Computed values

GaP (gallium phosphide) (R$\bar{3}$m) (-2.4% equibiaxial strain in (10$\bar{1}$0)) was studied in GGA-PBE, where its wavenumber of the lowest-lying optical phonon at the Brillouin zone centre (negative if imaginary) equals 66.02 cm-1.

MgSn3O4 (P4mm) was studied in MACE-MPA-0+D3(BJ) (machine-learned potential), where its volume per atom equals 17.7 Å³/atom.

HgZnGaSb2 (P2/m) (at 2 GPa) was studied in PBE+D3(BJ), where its volume per atom equals 24.3 Å³/atom.

CdMgO$_{6}$Zn$_{4}$ (P3m1) was studied in mBJ, where its computed band gap equals 1.63 eV.

La$_{2}$MgO$_{4}$ (I4/mmm) (-0.8% equibiaxial strain in (001)) was studied in PET-OMat-S+D3(BJ) (machine-learned potential), where its energy difference ΔE with respect to the unstrained lattice equals 1.365 meV/atom and its average in-plane stress (σ$_{xx}$ + σ$_{yy}$)/2 (tensile > 0) equals -2.089 GPa.

Al$_{2}$AsP (R3m) was studied in GFN1-xTB (tight binding) (remark: without LO-TO splitting), where its highest optical phonon frequency at Γ equals 393 cm-1.

Within GGA-PBE, PtSiCSn (P3m1) (at 12 GPa) is found to have a volume per atom of 15.3 Å³/atom.

Within PBE+D3(BJ), Ga$_{2}$SeTe (Cm) (remark: doubtful) is found to have a unit-cell parameter c of 5.293 Å.

LiAlS$_{2}$ (lithium aluminum disulfide) (Pmmm) was studied in GGA-PBEsol, where its electron effective mass m* equals 0.51 mₑ.

Within TPSS, SiO$_{2}$ (silica) (C2/m) (remark: doubtful: it includes the strain energy of another functional's geometry) is found to have a ΔE vs. anatase of 39.11 meV/atom.

Within GGA-PBE, CoNiRu$_{2}$Si$_{8}$ (C2/m) (+2% equibiaxial strain in (001)) is found to have a longest Si bond length in the first coordination shell of 2.944 Å and a perpendicular strain ε$_{⊥}$ along the (001) normal of -2.048 %.

Within GGA-PBEsol, SbFeO3 (P4mm) (remark: not the ground state) is found to have a volume per atom of 12.8 Å³/atom.

Within GGA-PBE, antiperovskite Fe$_{3}$NRh (-0.5% equibiaxial strain in (001)) is found to have a largest atomic spin magnetic moment of 2.516 Bohr magnetons, an energy difference ΔE with respect to the unstrained lattice of 0.607 meV/atom and an average in-plane stress (σ$_{xx}$ + σ$_{yy}$)/2 (tensile > 0) of -1.763 GPa.

Within GGA-PBE, LiNiSi$_{4}$ (I4/mcm) is found to have a volume per atom of 13.3 Å³/atom.

Measurements on Bi4GeTe7 (P-3m1) find a formation enthalpy of -191 kJ/mol. Within DFT-LDA, Bi$_{4}$GeTe$_{7}$ (P$\bar{3}$m1) is found to have a formation enthalpy of -0.19 eV atom⁻¹.

In experiments on LiNbO3 (R3c), the band gap is 4.0 eV (approximate value). LiNbO3 (Amm2) was studied in PBE0@PBE, where its computed band gap equals 5.01 eV.